Crystal  Case  Theory  Remark  Result
single gas-phase pair of neutral Al and V atoms  lowest electronic state found, the interaction energy over the bare nuclei's repulsion  scalar-relativistic r²SCAN  not checked against measurements; r2SCAN's free V atom has a configuration that isn't the lowest in CCSD(T)  screening function (0.8 Å apart) 0.0303; screening function (0.9 Å apart) 0.0222; screening function (1 Å apart) 0.0156; screening function (1.1 Å apart) 0.0108; screening function (1.2 Å apart) 0.00757; screening function (1.3 Å apart) 0.00532
single gas-phase pair of neutral P and W atoms  lowest electronic state found, the interaction energy over the bare nuclei's repulsion  scalar-relativistic r²SCAN  not checked against measurements  screening function (0.6 Å apart) 0.0318; screening function (0.7 Å apart) 0.0219; screening function (0.8 Å apart) 0.0154
single gas-phase pair of neutral As and I atoms  lowest electronic state found, the interaction energy over the bare nuclei's repulsion  scalar-relativistic r²SCAN  not checked against measurements  screening function (0.3 Å apart) 0.123; screening function (0.35 Å apart) 0.0975; screening function (0.4 Å apart) 0.0783; screening function (0.45 Å apart) 0.0620; screening function (0.5 Å apart) 0.0499; screening function (0.6 Å apart) 0.0339
system of two uncharged Ca atoms in free space  lowest electronic state found, the interaction energy over the bare nuclei's repulsion  scalar-relativistic r²SCAN  not checked against measurements  screening function (0.5 Å apart) 0.0766; screening function (0.6 Å apart) 0.0557; screening function (0.7 Å apart) 0.0408; screening function (0.8 Å apart) 0.0288; screening function (0.9 Å apart) 0.0207; screening function (1 Å apart) 0.0157
an isolated pair of neutral H and As atoms  lowest electronic state found, the interaction energy over the bare nuclei's repulsion  scalar-relativistic r²SCAN  not checked against measurements  screening function (0.25 Å apart) 0.227; screening function (0.3 Å apart) 0.177; screening function (0.35 Å apart) 0.142; screening function (0.4 Å apart) 0.116; screening function (0.45 Å apart) 0.0969; screening function (0.5 Å apart) 0.0815
single gas-phase pair of neutral Rb and I atoms  lowest electronic state found, the interaction energy over the bare nuclei's repulsion  scalar-relativistic r²SCAN  not checked against measurements  screening function (2.2 Å apart) 0.000161; screening function (2.4 Å apart) -7.04e-05; screening function (2.6 Å apart) -0.000220
an isolated pair of neutral Na and La atoms  lowest electronic state found, the interaction energy over the bare nuclei's repulsion  scalar-relativistic r²SCAN  not checked against measurements; r2SCAN's free La atom has a configuration that isn't the lowest in CCSD(T)  screening function (2.6 Å apart) 3.78e-05; screening function (2.8 Å apart) -5.9e-05
single gas-phase pair of neutral Sr and Au atoms  lowest electronic state found, the interaction energy over the bare nuclei's repulsion  scalar-relativistic r²SCAN  not checked against measurements  screening function (1.4 Å apart) 0.00136; screening function (1.5 Å apart) 0.000936; screening function (1.6 Å apart) 0.000637; screening function (1.8 Å apart) 0.000258; screening function (2 Å apart) 5.2e-05; screening function (2.2 Å apart) -6.52e-05